First-principles data

## aqueous [Sr(C6H5O7)(H2O)5]⁻, dodecahedral, singlet, ligand bound by 1 alcohol OH and 2 carboxyl O, protonated at coordinated alcohol O; ligand, in any protonation state: citrate
B3LYP-D4/C-PCM with 12 explicit outer waters results
mean bond length from Sr to the ligand's alcohol OH: 2.525 Å
avg. d(Sr–O_carboxyl): 2.611 Å
average Sr–OH₂ bond length: 2.655 Å
no. of H-bonds donated to outer H₂O: 8
number of H-bonds accepted by the solute from the outer waters: 10